Within LDA, cubic MgScIr4 in No. 216 is found to have a Voigt-Reuss-Hill Poisson ratio ν_VRH of 0.331, a vL (polycrystal) of 5.072 km/s, an aggregate shear-wave velocity VS of 2.550 km/s and an elastic Debye temperature θD of 338.6 K.
Within MACE-MPA-0 (machine-learned potential), Mn5FeCo6 in Cmmm is found to have a formation energy from the elements of -0.04 eV/atom.
tetragonal CsKCa2Sb2 in No. 99 (at the lattice parameters of CsKCa2Bi2) was studied in PBEsol, where its median ħω of optical transitions equals 3.218 eV.
Within SevenNet-l3i5+D3(BJ) (machine-learned potential), monoclinic KGdSeS in No. 10 is found to have a GH of 23.93 GPa, an E_VRH of 60.43 GPa, a Voigt-Reuss-Hill Poisson ratio ν_VRH of 0.263, a vL (polycrystal) of 3.993 km/s, an aggregate shear-wave velocity VS of 2.266 km/s and an elastic Debye temperature θD of 248.8 K.